Calculated properties

We ran DFT-PBEsol on Ba₄Zn₆TlGaSn₈ (I4̄2m) and found that its volume is 25.7 Å³ per atom.
When phosphorus at the carbon position (next to 6 Zr) in Hf₃Zr₃C₂N₄ (P3m1) (1 out of 6) is calculated with hybrid DFT (HSE06), the substitution energy is 1.16 eV.
When an In₃Al₂N₃P₂(010) slab (Cm) (film thickness 5.4 Å) is calculated with HSEsol, the calculated smallest direct gap is 1.694 eV.
We ran HSE06+D3(BJ) on an ultrathin sheet of TiS₂ (titanium sulfide) (C2/m) (4 layers thick) (remark: doubtful: this k-mesh is coarse for a metal) and found that its electron affinity is 5.68 eV.
When WNi3 (P63/mmc) is calculated with r2SCAN+rVV10, the density of states within about 0.2 eV of the Fermi level is 0.914 states/eV per atom.
When a neutral rhodium monovacancy (site 3 of 3) in V₃Rh₅ intermetallic (Amm2) (32-atom host supercell) is calculated with DFT-PBEsol, the density of states within about 0.4 eV of the Fermi level is 1.058 states/eV per atom.
When a (110)-oriented surface of Nb₂MoNi intermetallic (P4/mmm) (film thickness 4.5 Å) is calculated with HISS, the work function is 4.34 eV.
We ran DFT-PBEsol on a slab cut parallel to the (112̄0) plane of BaLaAu₄ intermetallic (ca. 7 Å thick, in the ordered crystal's own setting, outermost Au sites occupied by Cu) and found that its density of states within about 0.2 eV of the Fermi level is 0.574 states/eV per atom.
When the (001) surface of ScBiO3 (P21/c) (11.3 Å film) is calculated with HSEsol+SOC, the calculated band gap is 3.85 eV.
When arsenic at the selenium position in GaPSe₄ (P4̄2c) (1 out of 32) is calculated with r2SCAN+D3(BJ), the net spin moment of the cell is 1 μB and the largest spin moment on one atom is 0.179 μB.
We ran PBEsol+DMFT on MoSi7C8 (P3m1) and found that its largest lasting moment of a d shell in the paramagnet is 0.131 μB and its largest instantaneous moment of a d shell is 1.739 μB.
We ran DFT (r2SCAN) on a neutral sulfur monovacancy (next to 1 Pt and 2 Sn) in a sheet of Sn₂PtS₆ (tin platinum sulfide) (27-atom host supercell) and found that its calculated widest gap near the Fermi level is 0.967 eV and its calculated gap between filled and empty levels is 0.967 eV.
We ran DFT-PBEsol on a neutral tantalum-on-niobium antisite defect in TaNb₂Mo₂Si₁₀ (tantalum niobium molybdenum silicide) (Fmmm) (45-atom host supercell) and found that its density of states within about 0.4 eV of the Fermi level is 0.279 states/eV per atom.
We ran PBEsol0 on Ca3PbGe2O8 (C2) and found that its bulk modulus is 98 GPa.
In the lab, bulk Ta (Im-3m) shows a band gap of 0 eV (a metal, no gap). We ran SCAN+rVV10 on a Ta(001) slab (Im3̄m) (film thickness 8.2 Å) and found that its calculated band gap is 0.00 eV.
When a neutral germanium-on-bismuth antisite defect in La₆GeBi₂Te₃ (C2/m) (36-atom host supercell) is calculated with DFT (LDA), the density of states within about 0.4 eV of the Fermi level is 0.338 states/eV per atom.